Calculated properties

Compound	System	Functional	Remark	Result
amorphous In-Ga-Zn oxide (In:Ga:Zn = 3:2:1)	In atom (bonded to 6 O at 2.09 to 2.40 Å), defect-free, quenched sample 5	LAK on r2SCAN geometries	such values missed their lab check, which had only other elements; a learned potential made the glass	¹¹⁵In quadrupolar coupling constant C_Q -154 MHz
indium zinc oxide (amorphous, 1 In per 2 Zn)	In atom (bonded to 4 O; 3.59 Å from the defect) at an O vacancy holding two H (charge 0; as two H on metals; the missing O was bonded to 1 In and 3 Zn; nearest metals Zn at 1.8 Å, In at 1.8 Å, Zn at 2.2 Å, Zn at 2.7 Å and In at 3.2 Å)	HSE06 on r2SCAN geometries	such values missed their lab check, which had only other elements; a learned potential made the glass	¹¹⁵In quadrupolar coupling constant C_Q -247 MHz
amorphous InGaZnO_x (In/Ga/Zn molar ratio 4/1/1)	In atom (bonded to 5 O; 2.66 Å from the defect) at interstitial H (charge -1; as a hydroxyl; nearest metals Ga at 2.4 Å, In at 2.7 Å, In at 2.7 Å, In at 2.9 Å and In at 3.1 Å)	HSE06 on r2SCAN geometries	such values missed their lab check, which had only other elements; a learned potential made the glass; metals trap two of the electrons, and in HSE06 such forms are almost never as stable as charge +1; includes a lasting rearrangement of the glass	¹¹⁵In quadrupolar coupling constant C_Q 394 MHz
indium zinc oxide (amorphous, 2 In per 1 Zn)	In atom (bonded to 6 O; 3.76 Å from the defect) at interstitial H (charge +1; as a hydroxyl; nearest metals In at 2.6 Å, Zn at 2.6 Å, In at 2.7 Å, In at 2.7 Å and In at 3.0 Å)	DFT-r2SCAN	such values missed their lab check, which had only other elements; a learned potential made the glass; includes a lasting rearrangement of the glass	¹¹⁵In quadrupolar coupling constant C_Q -198 MHz; EFG asymmetry parameter η 0.82
amorphous In-Ga oxide (In:Ga = 2:1)	In atom (bonded to 6 O; 2.15 Å from the defect) at an O vacancy (charge +2; the missing O was bonded to 4 In; nearest metals In at 2.1 Å, In at 2.2 Å, In at 2.4 Å, In at 2.7 Å and In at 3.2 Å)	DFT-r2SCAN	such values missed their lab check, which had only other elements; a learned potential made the glass	¹¹⁵In quadrupolar coupling constant C_Q -281 MHz; EFG asymmetry parameter η 0.25
amorphous In-Zn oxide (In:Zn = 5:1)	In atom (neighbours O at 2.15, 2.17, 2.21, 2.25 and 2.30 Å; H at 1.88 Å; nearest metal In at 3.07 Å; 1.88 Å from the defect) at an O vacancy holding one H (charge +1; as H on metal; the missing O was bonded to 3 In; nearest metals In at 1.9 Å, In at 2.0 Å, In at 2.1 Å, Zn at 3.5 Å and In at 3.5 Å)	DFT-r2SCAN	such values missed their lab check, which had only other elements; a learned potential made the glass	¹¹⁵In quadrupolar coupling constant C_Q -137 MHz; EFG asymmetry parameter η 0.34
amorphous InGaZnO_x (In/Ga/Zn molar ratio 2/1/1)	In atom (neighbours O at 2.13, 2.16, 2.17 and 2.28 Å; H at 1.75 Å; nearest metal Ga at 3.16 Å; 1.75 Å from the defect) at two interstitial H from a split H2 (charge 0; as one H on metal and a hydroxyl; the metals nearest to either H are In at 1.7 Å, Zn at 2.5 Å, Ga at 2.6 Å, In at 2.6 Å and Ga at 3.0 Å)	HSE06 on r2SCAN geometries	such values missed their lab check, which had only other elements; a learned potential made the glass; the structure isn't a minimum in HSE06	¹¹⁵In quadrupolar coupling constant C_Q -336 MHz; EFG asymmetry parameter η 0.68
amorphous InGaZnO_x (In/Ga/Zn molar ratio 5/1/3)	In atom (with a share of the trapped electrons; neighbours O at 2.14, 2.26, 2.28, 2.34 and 2.39 Å; nearest metal In at 2.86 Å; 2.01 Å from the defect) at an O vacancy holding one H (charge -1; as H on metal; the missing O was bonded to 3 In and 1 Zn; nearest metals In at 2.0 Å, In at 2.0 Å, Zn at 2.3 Å, In at 2.5 Å and In at 3.7 Å)	LAK on r2SCAN geometries	such values missed their lab check, which had only other elements; a learned potential made the glass; it may ionize in a larger cell; metals trap two of the electrons, and in HSE06 such forms are almost never as stable as charge +1	¹¹⁵In quadrupolar coupling constant C_Q -251 MHz; EFG asymmetry parameter η 0.34
amorphous In-Ga-Zn oxide (In:Ga:Zn = 3:1:1)	In atom (neighbours O at 2.15, 2.18, 2.21, 2.23, 2.24 and 2.29 Å; nearest metal Zn at 3.14 Å; 2.35 Å from the defect) at interstitial H (charge +1; as a hydroxyl; nearest metals In at 2.4 Å, Zn at 2.5 Å, Zn at 2.6 Å, In at 2.6 Å and In at 2.6 Å)	HSE06 on r2SCAN geometries	such values missed their lab check, which had only other elements; a learned potential made the glass	¹¹⁵In quadrupolar coupling constant C_Q 192 MHz; EFG asymmetry parameter η 0.16
amorphous In-Ga-Zn oxide (In:Ga:Zn = 10:1:1)	In atom (bonded to 6 O at 2.10 to 2.34 Å), defect-free, quenched sample 7	r2SCAN with semicore states	such values missed their lab check, which had only other elements; a learned potential made the glass	¹¹⁵In quadrupolar coupling constant C_Q 153 MHz
amorphous InGaZnO_x (In/Ga/Zn molar ratio 2/3/1)	In atom (bonded to 6 O; 3.92 Å from the defect) at interstitial H (charge +1; as a hydroxyl; nearest metals Ga at 2.5 Å, In at 2.6 Å, In at 2.8 Å, In at 2.8 Å and In at 3.1 Å)	HSE06 on r2SCAN geometries	such values missed their lab check, which had only other elements; a learned potential made the glass; the sign means little, as η is near 1	¹¹⁵In quadrupolar coupling constant C_Q -78 MHz
amorphous-phase In2O3	In atom (neighbours O at 2.09, 2.13, 2.16 and 2.19 Å; H at 1.84 Å; nearest metal In at 3.19 Å; 1.84 Å from the defect) at an O vacancy with one H 2.5 Å away (charge -1; as H on metal; the missing O was bonded to 3 In; the metals nearest to the vacant site are In at 1.7 Å, In at 2.0 Å, In at 2.5 Å, In at 3.3 Å and In at 4.0 Å)	DFT-r2SCAN	such values missed their lab check, which had only other elements; a learned potential made the glass; it may ionize in a larger cell; metals trap two of the electrons, and in HSE06 such forms are almost never as stable as charge +1	¹¹⁵In quadrupolar coupling constant C_Q -139 MHz; EFG asymmetry parameter η 0.85